Ba3 Pt2 Sb3 in Cmcm | r2SCAN meta-GGA | magnetization M: 0.00 Bohr magnetons per atom
Bi5 Cu4 S10 in C2/m | r2SCAN+rVV10 | bulk modulus B0: 54 GPa
Ag1 Cl5 Na4 in Immm, H_i center | the study of a defect (r2SCAN+rVV10, against HSE06's band edges) | energy of formation of the defect with the Fermi energy at the gap centre, in the growth limit that favours it: 2.57 eV
Cu2ZnSiTe2Se2 in C2 | HSE06 hybrid DFT | HSE06 hole complexity factor: 1.0 | mh* in the lightest direction (HSE06): 0.38 m0 | mh* in the heaviest direction (HSE06): 0.85 m0 | HSE06 minimum direct VB1–VB2 splitting near the VBM: 0.07 eV | assured p-type complexity factor at the HSE06 level: 1.0 | assured m*_DOS,h (HSE06): 0.51 m0
ZnGa(HPO4)(PO4)·2H2O in P21, no spin | r2SCAN+rVV10 | E_f: -1.81 eV/atom
Pt7 Sb2 Y1 in I4/mmm | r2SCAN meta-GGA | volumetric mass density: 15.22 g/cm³ | crystal binding energy relative to isolated atoms: 5.51 eV/atom | density of states at the Fermi level: 0.27 per eV per atom
Al3 Sc2 in Fdd2 | r2SCAN meta-GGA | E_f: -0.45 eV/atom
orthorhombic ZnGeN2 in Pna21, neutral Vac_Zn center | r2SCAN meta-GGA | net moment change per monovacancy (ΔM_vac): 2 μB
Pd6 Ta1 Zn1(001) slab in P4/mmm | BEEF-vdW, on RPBE's structures | C adsorption energy (BEEF-vdW): 2.77 eV | E_ads of CH3 (BEEF-vdW): 1.10 eV | difference in adsorption energies (C minus CH3) at the BEEF-vdW level: 1.68 eV
As2 Se1 in P-3m1 | r2SCAN+D4 | modulus of rigidity (G): 24 GPa | Young modulus: 59 GPa
In1 Lu1 O3 in Ibca | r2SCAN+rVV10 | bulk modulus B0: 169 GPa
Ga1 In1 S3(010) slab in Cmc21 | r2SCAN+rVV10 | surface energy σ: 0.14 J/m^2
Cu1 Rh1 S4 Sn1 in P4122 | HSE06 hybrid DFT | theoretical energy gap: 2.01 eV
La2MgRu2 in C2/c | r2SCAN meta-GGA | volumetric mass density: 7.19 g/cm³ | signed distance to the hull of all other phases (positive above): 27 meV/atom | crystal binding energy relative to isolated atoms: 4.65 eV/atom | density of states at the Fermi level: 0.24 per eV per atom
ordered W0.25Mo0.75(211) slab in Fm-3m | DFT-LDA | surface energy σ: 3.51 J/m^2
Ag2 Bi1 Cs1 S3(100) slab in P21/c | r2SCAN+rVV10 | surface energy σ: 0.27 J/m^2
Be5 Co3(221) slab in Cmmm | r2SCAN meta-GGA | O adsorption energy (r2SCAN): -1.822 eV
Ca3 Ni3 Zn1(010) slab in Cmcm | RPBE (remark: relaxed again to a volume 9% larger than its try's) | RPBE-calculated oxygen adsorption energy ΔE_O*: -1.29 eV
La3Ir2O10 in C2/m | r2SCAN meta-GGA | average volume per atom: 13.2 Å3/atom
Ag3AuIn in Pnma | r2SCAN meta-GGA | volumetric mass density: 11.54 g/cm³ | signed distance to the hull of all other phases (positive above): 44 meV/atom | crystal binding energy relative to isolated atoms: 2.96 eV/atom | density of states at the Fermi level: 0.32 per eV per atom
Er1 Fe9 Lu2 in R-3m | r2SCAN meta-GGA (remark: 4f moments left out) | largest atomic magnetic moment: 2.67 μB | volume magnetization μ0M: 1.25 T | abs((N_↑ − N_↓)/(N_↑ + N_↓)) at EF: 51 % | energy of the lowest non-ferromagnetic order relative to the ferromagnetic state: 85 meV per magnetic atom
La2TlIn in P4/mmm | r2SCAN meta-GGA | magnetization M: 0.00 Bohr magnetons per atom
Al7 O48 Tc1 Y24 in P1 | HSE06 hybrid DFT | theoretical energy gap: 2.25 eV
ordered GeTe0.8Se0.2 in I4/mmm | HSE06 hybrid DFT | theoretical minimum direct energy gap: 0.36 eV